Mg3Zn2 (Immm)
functional: r²SCAN
average partial charge on magnesium by Bader partitioning: 1.44 e
average partial charge on zinc by Bader partitioning: -2.16 e

K3Nb3Si2O13 (P-62c, hexagonal)
functional: r²SCAN
average partial charge on potassium by Bader partitioning: 0.87 e
average partial charge on niobium by Bader partitioning: 2.95 e
average partial charge on silicon by Bader partitioning: 3.33 e
average partial charge on oxygen by Bader partitioning: -1.39 e

MnAu14Sb (Amm2, orthorhombic)
functional: r²SCAN
average partial charge on manganese by Bader partitioning: 1.02 e
average partial charge on gold by Bader partitioning: -0.11 e
average partial charge on antimony by Bader partitioning: 0.46 e

Sr2RhPd4Sb3 (P-4m2, tetragonal)
functional: r²SCAN
average partial charge on strontium by Bader partitioning: 1.42 e
average partial charge on rhodium by Bader partitioning: -0.37 e
average partial charge on palladium by Bader partitioning: -0.60 e
average partial charge on antimony by Bader partitioning: -0.03 e

Ca2ZnIn3 (Cm, monoclinic)
functional: r²SCAN
average partial charge on calcium by Bader partitioning: 1.36 e
average partial charge on zinc by Bader partitioning: -0.51 e
average partial charge on indium by Bader partitioning: -0.73 e

MgNiSn3 (Cmmm)
functional: r²SCAN
average partial charge on magnesium by Bader partitioning: 1.52 e
average partial charge on nickel by Bader partitioning: -0.72 e
average partial charge on tin by Bader partitioning: -0.27 e

Au8In3 (C2/m, monoclinic)
functional: r²SCAN
average partial charge on gold by Bader partitioning: -0.34 e
average partial charge on indium by Bader partitioning: 0.90 e

NbNi3 (Pmmn)
functional: r²SCAN
average partial charge on niobium by Bader partitioning: 1.28 e
average partial charge on nickel by Bader partitioning: -0.43 e

Sc2Zn2Ga (Cmmm, orthorhombic)
functional: r²SCAN
average partial charge on scandium by Bader partitioning: 1.43 e
average partial charge on zinc by Bader partitioning: -0.82 e
average partial charge on gallium by Bader partitioning: -1.23 e

Ni5RhPt6 (Immm)
functional: r²SCAN
average partial charge on nickel by Bader partitioning: 0.44 e
average partial charge on rhodium by Bader partitioning: 0.14 e
average partial charge on platinum by Bader partitioning: -0.39 e

TmCoSi (Pnma)
functional: r²SCAN
average partial charge on thulium by Bader partitioning: 1.52 e
average partial charge on cobalt by Bader partitioning: -0.72 e
average partial charge on silicon by Bader partitioning: -0.80 e

La2AgAlTe5 (Cmc21, orthorhombic)
functional: r2SCAN+rVV10
average partial charge on silver by Bader partitioning: 0.22 e
average partial charge on lanthanum by Bader partitioning: 1.72 e
average partial charge on aluminum by Bader partitioning: 1.97 e
average partial charge on tellurium by Bader partitioning: -1.13 e

Rh2SnBi (Pmc21)
functional: r²SCAN
average partial charge on rhodium by Bader partitioning: -0.55 e
average partial charge on tin by Bader partitioning: 0.64 e
average partial charge on bismuth by Bader partitioning: 0.46 e

AgBe4SbO7 (P63mc, hexagonal)
functional: r²SCAN
average partial charge on silver by Bader partitioning: 0.70 e
average partial charge on beryllium by Bader partitioning: 1.76 e
average partial charge on antimony by Bader partitioning: 3.13 e
average partial charge on oxygen by Bader partitioning: -1.55 e

TiNi6Cu (P4/mmm, tetragonal)
functional: r²SCAN
average partial charge on titanium by Bader partitioning: 1.44 e
average partial charge on nickel by Bader partitioning: -0.25 e
average partial charge on copper by Bader partitioning: 0.05 e

YFeGa4 (P21/m, monoclinic)
functional: r²SCAN
average partial charge on yttrium by Bader partitioning: 1.61 e
average partial charge on iron by Bader partitioning: -0.30 e
average partial charge on gallium by Bader partitioning: -0.33 e

BiFeSbO6 (P312)
functional: r2SCAN+U
average partial charge on bismuth by Bader partitioning: 2.25 e
average partial charge on iron by Bader partitioning: 1.96 e
average partial charge on antimony by Bader partitioning: 3.05 e
average partial charge on oxygen by Bader partitioning: -1.21 e

Mg3In8 (C2/m)
functional: r²SCAN
average partial charge on magnesium by Bader partitioning: 1.41 e
average partial charge on indium by Bader partitioning: -0.53 e

SrBiAs (Cmcm, orthorhombic)
functional: r2SCAN+rVV10
average partial charge on strontium by Bader partitioning: 1.40 e
average partial charge on bismuth by Bader partitioning: -0.51 e
average partial charge on arsenic by Bader partitioning: -0.90 e

Li4Cu2GaGe (P-4m2)
functional: r²SCAN
average partial charge on lithium by Bader partitioning: 0.84 e
average partial charge on copper by Bader partitioning: -0.72 e
average partial charge on gallium by Bader partitioning: -0.78 e
average partial charge on germanium by Bader partitioning: -1.14 e

C4H8Br4O2Sn (Pbcn)
functional: r2SCAN+rVV10
average partial charge on tin by Bader partitioning: 1.96 e
average partial charge on hydrogen by Bader partitioning: 0.08 e
average partial charge on carbon by Bader partitioning: 0.42 e
average partial charge on oxygen by Bader partitioning: -1.15 e
average partial charge on bromine by Bader partitioning: -0.50 e

Sr2LaAg2 (P4/mbm, tetragonal)
functional: r²SCAN
average partial charge on strontium by Bader partitioning: 1.23 e
average partial charge on lanthanum by Bader partitioning: 0.48 e
average partial charge on silver by Bader partitioning: -1.47 e

MgAg2 (I4/mmm)
functional: r²SCAN
average partial charge on magnesium by Bader partitioning: 1.57 e
average partial charge on silver by Bader partitioning: -0.78 e

Rh3PdPt12 (P4/mmm, tetragonal)
functional: r²SCAN
average partial charge on rhodium by Bader partitioning: 0.30 e
average partial charge on palladium by Bader partitioning: 0.17 e
average partial charge on platinum by Bader partitioning: -0.09 e